First-principles data

r²SCAN molecular dynamics run on Si(110):H (1 H per top Si) + 3.2 HCl/nm², recoil ejection of SiHCl2 from the surface, kick along the outward normal to the group SiHCl2 as a whole, which has 1 Si-Si bond to the surface and whose Si lies 1.43 Å below the highest atom, 1.25 nm² cell at 0 K, one trajectory after a recoil of 5.125 eV finished: maximum restoring force on SiHCl2 = 2.10 eV/Å, SiHCl2 displacement along the outward normal at peak force = 0.870 Å, SiHCl2 exit angle relative to the normal as it clears the surface = 40 degrees, in-plane COM kinetic energy of the outgoing SiHCl2 as it escapes the surface = 0.14 eV, kinetic energy of the SiHCl2 group about its centre of mass as it comes free = 0.19 eV, kinetic energy in the slab upon escape of the SiHCl2 species = 0.78 eV